Computed values

Within r²SCAN+DMFT at 600 K with a fixed double counting, Pd₂Cr (Immm) (double counting: fixed, bands: r2scan, kelvin: 600) is found to have a sensitivity of the electrical resistivity to a factor-of-ten decrease in the assumed scattering rate of 25 %, a paramagnetic PF (DMFT, 600 K) of 19.8 μW/(cm K²) and an electronic thermal conductivity κ_e in the paramagnetic state at 600 K from DMFT of 24.3 W m⁻¹ K⁻¹.

FeMnSi₂ (P2₁) (double counting: fixed, bands: r2scan, kelvin: 600) was studied in r²SCAN+DMFT at 600 K with a fixed double counting, where its sensitivity of the electrical resistivity to a factor-of-ten decrease in the assumed scattering rate equals 41 % and its electronic thermal conductivity κ_e in the paramagnetic state at 600 K from DMFT equals 5.7 W m⁻¹ K⁻¹.

PdCoNiAgO₄ (P2/m) (double counting: following, bands: r2scan, kelvin: 600) was studied in r²SCAN+DMFT at 600 K, where its sensitivity of the electrical resistivity to a factor-of-ten decrease in the assumed scattering rate equals 59 %.

FeMn₄Ge₃ (P3̄1m) was studied in r²SCAN+DMFT at 600 K with a fixed double counting, where its sensitivity of the electrical resistivity to a factor-of-ten decrease in the assumed scattering rate equals 2 %, its paramagnetic PF (DMFT, 600 K) equals 0.0 μW/(cm K²) and its electronic thermal conductivity κ_e in the paramagnetic state at 600 K from DMFT equals 7.1 W m⁻¹ K⁻¹.

Heusler SnZrCo₂ (double counting: fixed, bands: r2scan, kelvin: 600) was studied in r²SCAN+DMFT at 600 K with a fixed double counting, where its sensitivity of the electrical resistivity to a factor-of-ten decrease in the assumed scattering rate equals 26 % and its electronic thermal conductivity κ_e in the paramagnetic state at 600 K from DMFT equals 6.7 W m⁻¹ K⁻¹.

Within r²SCAN+DMFT at 600 K with a fixed double counting, MnTiGe (P6̄2m) (double counting: fixed, bands: r2scan, kelvin: 600) is found to have a sensitivity of the electrical resistivity to a factor-of-ten decrease in the assumed scattering rate of 86 %.

Within r²SCAN+DMFT at 600 K with a fixed double counting, Nb2Co3Sn2 (R3m) (double counting: fixed, bands: r2scan, kelvin: 600) is found to have a sensitivity of the electrical resistivity to a factor-of-ten decrease in the assumed scattering rate of 36 % and an electronic thermal conductivity κ_e in the paramagnetic state at 600 K from DMFT of 4.4 W m⁻¹ K⁻¹.

Within r²SCAN+DMFT at 600 K with a fixed double counting, Ti6Fe6H (P4/mmm) (double counting: fixed, bands: r2scan, kelvin: 600) is found to have a sensitivity of the electrical resistivity to a factor-of-ten decrease in the assumed scattering rate of 82 %.

Within r²SCAN+DMFT at 600 K with J = 1.1 eV and a fixed double counting, VMnCoGa (F-43m) (j: 1.1, double counting: fixed, bands: r2scan, kelvin: 600) is found to have a sensitivity of the electrical resistivity to a factor-of-ten decrease in the assumed scattering rate of 67 %.

Al₂Cr₃Ge₄ (C2) (double counting: fixed, bands: r2scan, kelvin: 600) was studied in r²SCAN+DMFT at 600 K with a fixed double counting, where its sensitivity of the electrical resistivity to a factor-of-ten decrease in the assumed scattering rate equals 38 % and its electronic thermal conductivity κ_e in the paramagnetic state at 600 K from DMFT equals 5.1 W m⁻¹ K⁻¹.

Within r²SCAN+DMFT at 600 K with a fixed double counting, NiCo₂Fe₃Si₂ (P4̄m2) is found to have a sensitivity of the electrical resistivity to a factor-of-ten decrease in the assumed scattering rate of 4 %, a paramagnetic PF (DMFT, 600 K) of 7.6 μW/(cm K²) and an electronic thermal conductivity κ_e in the paramagnetic state at 600 K from DMFT of 9.6 W m⁻¹ K⁻¹.

FeMnN₂ (P4̄m2) (j: 1.15, double counting: fixed, bands: r2scan, kelvin: 600) was studied in r²SCAN+DMFT at 600 K with J = 1.15 eV and a fixed double counting, where its sensitivity of the electrical resistivity to a factor-of-ten decrease in the assumed scattering rate equals 2 %, its paramagnetic PF (DMFT, 600 K) equals 0.2 μW/(cm K²) and its electronic thermal conductivity κ_e in the paramagnetic state at 600 K from DMFT equals 7.2 W m⁻¹ K⁻¹.

Within r²SCAN+DMFT at 600 K with J = 0.9 eV and a fixed double counting, TiMn₂Ge (Fm3̄m) (j: 0.9, double counting: fixed, bands: r2scan, kelvin: 600) is found to have a sensitivity of the electrical resistivity to a factor-of-ten decrease in the assumed scattering rate of 9 % and an electronic thermal conductivity κ_e in the paramagnetic state at 600 K from DMFT of 6.8 W m⁻¹ K⁻¹.

Within r²SCAN+DMFT at 600 K with a fixed double counting, Ta2Co21B6 (Fm-3m) (double counting: fixed, bands: r2scan, kelvin: 600) is found to have a sensitivity of the electrical resistivity to a factor-of-ten decrease in the assumed scattering rate of 36 % and an electronic thermal conductivity κ_e in the paramagnetic state at 600 K from DMFT of 16.3 W m⁻¹ K⁻¹.

Within r²SCAN+DMFT at 600 K with a fixed double counting, Cu2Sb-type FeMnAs (double counting: fixed, bands: r2scan, kelvin: 600) is found to have a sensitivity of the electrical resistivity to a factor-of-ten decrease in the assumed scattering rate of 2 %, a paramagnetic PF (DMFT, 600 K) of 0.4 μW/(cm K²) and an electronic thermal conductivity κ_e in the paramagnetic state at 600 K from DMFT of 6.5 W m⁻¹ K⁻¹.

Fe₂CsTe₂ (Cmmm) (double counting: fixed, bands: r2scan, kelvin: 600) was studied in r²SCAN+DMFT at 600 K with a fixed double counting, where its sensitivity of the electrical resistivity to a factor-of-ten decrease in the assumed scattering rate equals 1 %, its paramagnetic PF (DMFT, 600 K) equals 0.1 μW/(cm K²) and its electronic thermal conductivity κ_e in the paramagnetic state at 600 K from DMFT equals 1.1 W m⁻¹ K⁻¹.